Computed values

According to DD-RSH-CAM, Cl4N3Na5 [#12] has a calculated excess of the least direct gap over the band gap by DD-RSH-CAM of 0.46 eV.
According to DD-RSH-CAM with spin-orbit coupling, potassium iodide [#194] has a calculated excess of the least direct gap over the band gap by DD-RSH-CAM of 0.00 eV.
According to DD-RSH-CAM with spin-orbit coupling, potassium hexafluoroantimonate(V) [#148] has a calculated excess of the least direct gap over the band gap by DD-RSH-CAM of 0.03 eV.
According to DD-RSH-CAM with spin-orbit coupling, Na4TeI2 [R-3m] has a calculated excess of the least direct gap over the band gap by DD-RSH-CAM of 0.00 eV.
According to DD-RSH-CAM with spin-orbit coupling, CaI2 [P-3m1] has a calculated excess of the least direct gap over the band gap by DD-RSH-CAM of 0.60 eV.
At the DD-RSH-CAM with spin-orbit coupling level, CdZn3Se4 [P-43m] shows a calculated excess of the least direct gap over the band gap by DD-RSH-CAM of 0.00 eV.
According to DD-RSH-CAM, zinc-blende boron nitride has a calculated excess of the least direct gap over the band gap by DD-RSH-CAM of 5.15 eV.
According to DD-RSH-CAM with spin-orbit coupling, Li4BrCl3 [Pm-3m] has a calculated excess of the least direct gap over the band gap by DD-RSH-CAM of 0.02 eV.